Simulation summary

formula, symmetry, theory, shear modulus (VRH average) [GPa], Young's modulus (Voigt–Reuss–Hill average) [GPa], stiffness matrix element C11 [GPa], stiffness matrix element C12 [GPa], stiffness matrix element C13 [GPa], stiffness matrix element C33 [GPa]
α-tungstic oxide, P4/nmm, r2SCAN+rVV10, 100.8, 254.9, 358.6, 203.5, 95.03, 216.9